DFT results

At the r²SCAN level, a complex of La substituting for Hf and S substituting for O (La_Hf–S_O) in monoclinic HfO2 [No. 14] (charge -1, on the O site with 3 Hf at 2.04 to 2.14 Å, atom: O with 2 Hf at 1.97 to 2.09 Å and 1 La at 2.25 Å, 2.2 Å from the defect) shows a ground-state partial charge on oxygen from Bader analysis of -1.29 e and a Bader charge difference Δq of O (defective minus pristine crystal) of 0.00 e. According to r²SCAN on r²SCAN+rVV10 geometries, an O atom (in C8H23OSb2Si2; bonded to C and Sb; accepting an H bond from O) of the adsorbed product of the step O-Sb(OEt)2* + Sb(SiMe3)3 → O-Sb(OEt)(Sb(SiMe3)2)* + SiMe3(OEt) (earlier: Sb(OEt)3 binds at O-H and loses OEt as EtOH) on α-cristobalite SiO2(101) with 4.9 Q³ silanols/nm² (0.61 nm⁻² coverage) (remark: the product may have lower forms) has an initial-state Bader charge of O (no core hole) of -1.18 e. At the r²SCAN on r²SCAN+rVV10 geometries level, an O atom (bonded to C, and to Zr of the surface) of intact adsorbed EtCOOH on bare monoclinic ZrO2(-111) (coverage 0.75 per nm²) (remark: at best metastable, as a reacted form is lower; a bond of the surface opens) shows an initial-state Bader charge of O (no core hole) of -1.28 e, a Bader charge of O with the core hole (hole charge included) of -0.74 e and an extra electrons in the adsorbate's Bader volumes with the core hole relative to the ground state (overestimate of charge transfer) of 0.33. At the r²SCAN level, a complex of Ti substituting for Ga and Zn substituting for Ga (Ti_Ga–Zn_Ga) in β-Ga2O3 [No. 12] (defect charge 0, Ga site with CN = 6, host d(Ga–O) = 1.94–2.07 Å) shows an average net Bader charge of 2 oxygen atoms at a distance of 3.4 Å from the defect centre of -1.31 e, a net atomic charge from Bader analysis for one Ga atom 4.0 Å from the center of the defect of 2.00 e, a net atomic charge from Bader analysis for one Ga atom 4.5 Å from the center of the defect of 2.00 e and a net atomic charge from Bader analysis for one Ga atom 4.6 Å from the center of the defect of 2.00 e. At the r²SCAN on r²SCAN+rVV10 geometries level, a surface O atom (bonded to 2 La, and to Zr of the adsorbate; 0.2 Å below the adsorbate-free surface's top heavy atom; one of 2 alike) beside the adsorbed product of the step O-H* + O-Zr(NEtMe)3* → (O)2Zr(NEtMe)2* + HNEtMe (earlier: Zr(NEtMe)4 binds at O-H and loses NEtMe as HNEtMe) on hydroxylated (0001) slab of hexagonal La2O3 (OH coverage: 10.0 nm⁻²) (0.83 nm⁻² coverage) (remark: one of several forms of this termination; the surface is metastable, as it has a lower form; the product may have lower forms; a little less sure, as it converged slowly) shows a Bader charge of O with the core hole (hole charge included) of -0.81 e. At the r²SCAN level, Ca on Al's site next to Si on Al's site in α-Al2O3 [R-3c] (charge 0, atom: O with 1 Si at 1.83 Å, 2 Al at 1.84 to 1.90 Å and 1 Ca at 2.33 Å, 1.8 Å from the defect) shows a ground-state partial charge on oxygen from Bader analysis of -1.63 e and a Bader charge difference Δq of O (defective minus pristine crystal) of 0.04 e.